Calculated properties

## germanium (Fd-3m, no. 227), Sb on Ge's site at the extrinsic stacking fault on (111), charge +1
r2SCAN (VASP) results
remark: not checked against measurements
E_seg at the site nearest the fault plane, negative for binding: -0.024 eV
ΔE_seg (most favorable site near the fault, negative = segregation favored): -0.054 eV

## gas-phase reaction MoCl4 + SiH4 → MoHCl3 + SiH3Cl
r2SCAN-D4//PBE0-D3(BJ) results
remark: not checked against measurements; oxidative addition wasn't searched
apparent enthalpy barrier of the single step at 298 K, relative to infinitely separated reactants: 92.8 kJ mol⁻¹

## zinc-blende GaP (F-43m), Co on Ga's site, charge -1, 3 unpaired electrons, no free-carrier scattering, 1e20 defects/cm³
r2SCAN + T-matrix and Boltzmann transport results
remark: this method missed its lab check on dopants that give free carriers; the defect's scattering is probably a little low; leaves out scattering by the defect's spin or reorientation; the change in the bonds probably reaches beyond the atoms calculated
phonon thermal conductivity at 300 K with mean free paths limited to 20 nm by boundary scattering: 7.52 W/m-K
phonon thermal conductivity at 300 K with mean free paths limited to 100 nm by boundary scattering: 19.7 W/m-K
phonon thermal conductivity at 300 K with mean free paths limited to 1000 nm by boundary scattering: 49.2 W/m-K

## amorphous indium gallium zinc oxide with an atomic ratio of In:Ga:Zn = 2:1:1, Ga atom (neighbours O at 1.82, 1.83 and 1.90 Å; H at 1.59 Å; nearest metal Ga at 3.07 Å; 1.59 Å from the defect) at an O vacancy holding one H (charge -1; as H on metal; the missing O was bonded to 2 In and 1 Ga; nearest metals In at 1.9 Å, Ga at 2.1 Å, In at 2.3 Å, Zn at 2.7 Å and Zn at 3.2 Å)
r2SCAN results
remark: not checked against measurements; a learned potential made the glass; it may ionize in a larger cell; metals trap two of the electrons, and in HSE06 such forms are almost never as stable as charge +1; without the cell's charged background, about 0.2 eV higher per unit of positive charge; with the core hole its sign may differ
initial-state Ga 1s binding energy relative to the average for gallium in the defect-free film: -0.06 eV
defect-induced initial-state shift in the Ga 1s binding energy of the same atom: -0.04 eV